DFT-r2SCAN run on AlMnY (Pnma) finished: energy of formation = -0.34 eV/atom
r2SCAN+rVV10 run on Rb2PaUSe4 (P2/m) finished: energy of formation = -1.58 eV/atom
DFT-r2SCAN run on CoGa2La (Cmcm) finished: energy of formation = -0.45 eV/atom
DFT-r2SCAN run on La3Au2In9 (Immm) finished: energy of formation = -0.58 eV/atom